DFT results

## amorphous InGaZnO$_4$ with a low mass density of 5.53 g cm⁻³, O atom (neighbours Ga at 1.85 Å (which has 4 O), In at 2.11 Å (4 O), In at 2.12 Å (5 O); 3.86 Å from the defect) at an O vacancy holding one H (charge +1; as H on metal; the missing O was bonded to 2 In and 1 Ga; nearest metals In at 2.0 Å, In at 2.2 Å, Ga at 2.9 Å, Ga at 3.1 Å and Zn at 3.2 Å)
r2SCAN ΔSCF results
remark: not checked against measurements; a learned potential made the glass; without the cell's charged background, about 0.2 eV higher per unit of positive charge
O 1s BE shift vs. mean O BE of the defect-free film: 0.10 eV

## transition state of the gas-phase reaction Al(CH3CH(CH3)O)(CH3)2 + Si(NH2)4 → Al(NHSi(NH2)3)(CH3CH(CH3)O)(CH3) + CH4, singlet path; second reactant: a molecular model of an amino group; surface modeled: silicon nitride
ωB97X-D3(BJ) results
length of the forming H–C bond: 1.43 Å
Mayer bond order of the incipient H···C bond: 0.44

## aqueous [SiF4(OH)2]²⁻, octahedral, singlet
B3LYP-D4/C-PCM with no outer waters results
bond distance d(O–H) for the H with the most positive atomic charge: 0.966 Å
zero-point energy (ZPE): 98.9 kJ mol⁻¹
silicon coordination number (CN): 6

## amorphous oxide with a metal composition of In:Ga:Zn = 5:1:6, O atom (neighbours Ga at 1.88 Å (which has 4 O), In at 2.11 Å (5 O), In at 2.25 Å (6 O); 3.24 Å from the defect) at an O vacancy holding one H (charge -1; as H on metal; the missing O was bonded to 2 In and 2 Zn; nearest metals Zn at 2.0 Å, Zn at 2.1 Å, In at 2.1 Å, In at 2.3 Å and In at 3.7 Å)
r2SCAN results
remark: such values missed their lab check; a learned potential made the glass; metals trap two of the electrons, and in HSE06 such forms are almost never as stable as charge +1; includes a lasting rearrangement of the glass
C_Q (e²qQ/h) of ¹⁷O: 2.52 MHz
quadrupole asymmetry parameter η: 0.68

## 4H-silicon carbide, C$_{\mathrm{Si}}$–V$_{\mathrm{Si}}$ complex, 4H polytype, charge -3, spin 1/2, on the hexagonal site of Si and the quasi-cubic site of Si, about Cs symmetry, nucleus: C with 4 C at 1.57 to 1.69 Å, part of the defect, 1.57 Å from the atom with the most spin
r2SCAN on HSE06 geometries results
remark: in a test radical the isotropic part was over 25% off the all-electron value
¹³C Fermi contact term a: -28.6 MHz
anisotropic ¹³C HFC A$_{aniso}$ (A∥ = A$_{iso}$ + 2A_aniso): 0.77 MHz

## clean 2×1-reconstructed Si(001) surface, band of the scissor of SiH2 bonded to Ge and Si (one mode per cell) at the reacting site after the step Si2H6(g) → Si2H5* + H* (at neighbouring atoms of two dimers in one row (bare Si and bare Ge)), 2.4 nm² supercell
rev-vdW-DF2 results
remark: not checked against measurements; the product may have lower forms
IR intensity per cell from the dynamic dipole normal to the surface: 5.9 km/mol

## pseudomorphic Ta film on Os(0001)
r2SCAN+rVV10 results
lower in-plane principal strain of the pseudomorphic layer, reference its own bcc (110) (tensile +): -17.1 %
algebraically larger principal epitaxial strain, with the film's own bcc (110) as the unstrained reference (tensile positive): 1.5 %
biaxial strain ε vs. fcc (111) at equal volume per atom (tensile > 0): -7.0 %

## wurtzite gallium(III) nitride in P6$_3$mc, Ge$_{\mathrm{Ga}}$–H$_{\mathrm{i}}$ complex, charge 0, Cs symmetry, local vibrational mode: the highest of 3, mainly a stretch of Ge-H
HSE06 at r2SCAN's lattice results
ν$_{harm}$: 1702 cm^-1

## amorphous SiO$_2$ surface with OH at an areal density of 4.1 nm⁻², surface O atom (bonded to Si, and to Hf of the adsorbate; 0.4 Å below the adsorbate-free surface's top heavy atom) beside the adsorbed product of the step O-H* + Hf(NEtMe)4 → O-Hf(NEtMe)3* + HNEtMe, coverage = 0.69/nm2
PBEsol ΔSCF on r2SCAN+rVV10 geometries results
remark: its lab check passed, but had no case like this; one small patch, and a learned potential made the glass; the surface is metastable, as it has a lower form; the product may have lower forms
oxygen 1s ionisation energy referred to the adsorbate-free surface's vacuum level after calibration against a single measured line: 536.77 eV
oxygen 1s core-electron binding energy shift (ΔCEBE) from the same level in the substrate: -1.40 eV

## Cu2O(100) with 5.6 bridging OH per nm² (a model of copper's native oxide), inhibitor layer of pyridine (bound by pyridine → C5H4N* + H*), 1.43 nm² cell, 0.7 molecules per nm²
r2SCAN+rVV10 results
remark: this layer may not form
Δμ$_z$ of the cell relative to the uninhibited surface, with z along the outward normal and positive meaning positive end outward: 0.00 e Å

## clean (100)-oriented TiN surface, surface Ti atom (bonded to 5 N, and to N of the adsorbate; 0.2 Å above the adsorbate-free surface's top heavy atom) beside the adsorbed product of the step SiMe3(NMe2) → SiMe3* + NMe2*, coverage = 0.86/nm2
PBEsol ΔSCF on r2SCAN+rVV10 geometries results
remark: its lab check passed, but had no case like this; the product may have lower forms
titanium 2p3/2 core-electron binding energy shift (ΔCEBE) from the same level in the substrate: 0.35 eV

## LaPdSn in Pnma, r2SCAN structure, axes b < a < c
HSE06 results
⟨v$_F$⟩: 3.93 ×10⁵ m/s